First-principles data

Crystal; Symmetry; Theory; Lowest zone-center optical phonon frequency (negative if imaginary) [cm-1]
CaRu2P2; I4/mmm; GGA-PBEsol; 164.6